Computed values

DFT-LDA predicts that a (100)-oriented InPt2Np2 surface in P4/mbm (film thickness 7.6 Å) (remark: not the ground state) has a density of states within about 0.2 eV of the Fermi level of 3.590 states/eV per atom, a spin polarisation near the Fermi level of 82.51 % and a largest spin moment on one atom of 3.672 μB.

DFT (r2SCAN) gives CdCs2GeTe4 in I-42m a mean electron mass of 0.44 electron masses.

SevenNet-l3i5 (machine-learned potential) gives TcRb2Cl2Br4 in I4/mmm a volume of 34.1 Å³ per atom.

TM gives Na substituting for Mg in Mg2C3 in Pnnm (1 in 16) (remark: doubtful: the moment doesn't fit the electron count, so bands are partly filled on this k-mesh) a computed widest gap near the Fermi level of 1.409 eV and a computed gap between filled and empty levels of 0.000 eV.

DFT (PBEsol) predicts that Ir12FeMn3 in Im-3m has an energy of formation of -0.12 eV per atom.

DFT (r2SCAN) predicts that a Sn-for-Ta substitution (Sn_Ta) in beta-trilithium tantalate (1 of 4 replaced) has a net spin moment of the cell of 1 μB and a largest spin moment on one atom of 0.358 μB.

r2SCAN+rVV10 gives a (11-20)-oriented BiIn2NiPd surface in P3m1 (film thickness 6.7 Å) a density of states within about 0.2 eV of the Fermi level of 0.500 states/eV per atom.

DFT (r2SCAN) predicts that a W-for-Ti substitution (W_Ti) in GaTi2N in P6_3/mmc (1 of 16 replaced) has a substitution energy of 2.41 eV.

DFT-LDA predicts that a (11-20)-oriented AlCaAsO surface in P6_3mc (film thickness 9.7 Å) (remark: doubtful: it includes the strain energy of another functional's geometry) has a surface energy of 0.95 J/m².

DFT (r2SCAN) predicts that the neutral Ni vacancy (V_Ni) (next to 8 Ni and 4 Pd) in Ni5Pd4 in I4/mmm (supercell of 27 atoms) (remark: doubtful) has a net spin moment of the cell of 16.1 μB.

PET-OMat-S (machine-learned potential) predicts that ordered Mg0.5Zn0.5S in P3m1 has a volume of 21.7 Å³ per atom.

SevenNet-0 (machine-learned potential) gives MnCoPtAl in F-43m an energy of formation of -0.55 eV per atom.

DFT (r2SCAN) gives MgZrSb2 in P-3m1 a density of states within about 0.4 eV of the Fermi level of 0.304 states/eV per atom.

PBEsol+D3(BJ) gives a (110)-oriented BiInAg surface in F-43m (film thickness 4.8 Å) (remark: doubtful) a work function of 4.23 eV.

HISS gives the (11-20) surface of MgZn3Se3Te in P3m1 (4.1 Å film) an ionization potential of 6.86 eV.

DFT (PBEsol) predicts that a P-for-Ge substitution (P_Ge) (site 4 of 8) in Sn3Ge8Si in P3m1 (1 of 24 replaced) (remark: doubtful) has a substitution energy of -0.03 eV.